Calculated properties

Cd2GeSiO6 (R3), Bi substituting for Si, on 1 of 4 sublattice sites | LDA (remark: doubtful) | calculated maximum gap around the Fermi energy 0.836 eV
Cs2P3 (Fmmm) | PBE0 (remark: doubtful) | calculated maximum gap around the Fermi energy 2.005 eV